## CaIr4As12 (No. 204)
hybrid DFT (HSE06) results
calculated band gap: 0.0 eV

## morinite (NaCa2Al2(PO4)2(OH)F4·2H2O)
hybrid DFT (HSE06) results
calculated band gap: 7.6 eV

## BaCaNiF6 (No. 163)
hybrid DFT (HSE06) results
calculated band gap: 6.6 eV

## rhodium(III) fluoride (No. 36)
DFT (r2SCAN) results
calculated band gap: 1.0 eV